Q: What does rev-vdW-DF2 give for the band of the antisymmetric Si-C stretch of CH3 bonded to Si (mixed with the skeletal bend at Si bonded to two C, Cl and O; one mode per cell) at the reacting site after the step O-H* + SiMe3Cl → O-SiMe2Cl* + CH4 on amorphous SiO₂ surface model (OH coverage = 4.1 nm⁻²) (1.5 nm² cell) (remark: such values missed their lab check in r2SCAN+rVV10; one small patch, and a learned potential made the glass; the product may have lower forms)?
A: The harmonic vibrational frequency is 795 cm⁻¹.

Task: estimate the r²SCAN+rVV10 result for the band of the antisymmetric Ge-H stretch of GeH2 bonded to Ge (one mode per cell) at the reacting site after the step Ge2H6(g) → Ge2H5* + H* (at neighbouring atoms of two dimers in one row (bare Si and bare Ge)) on clean Si(001)-(2×1) surface (2.4 nm² cell) (remark: the product may have lower forms).
Answer: harmonic vibrational frequency 2172 cm⁻¹, anharmonic frequency (Morse estimate) 2096 cm⁻¹ and harmonic frequency of the deuterated isotopologue (D replacing H) 1550 cm⁻¹

Task: estimate the rev-vdW-DF2 result for the band of the bend of OH bonded to two Hf (the 3rd highest in wavenumber of 6 such; 3 modes per cell) on amorphous HfO₂ surface model (OH coverage = 6.7 nm⁻²) (1.2 nm² cell) (remark: such values missed their lab check in r2SCAN+rVV10; one small patch, and a learned potential made the glass).
Answer: intensity-weighted band center in the harmonic approximation 777 cm⁻¹

Task: estimate the RPBE result for a N_S-N_S pair in 2H-molybdenum disulfide in P6₃/mmc (2H polytype, at the measured lattice, charge 0, D3h symmetry, local vibrational mode: the 3rd highest of 4, 2-fold degenerate) (remark: the structure may be metastable in r2SCAN).
Answer: harmonic frequency 643 cm⁻¹